Calculated properties

PET-MAD-S 1.6+D3(BJ) (machine-learned potential) run on C₂H₆Cl₂SO in P2₁, at 2 GPa finished: average volume per atom = 11.2 A^3/atom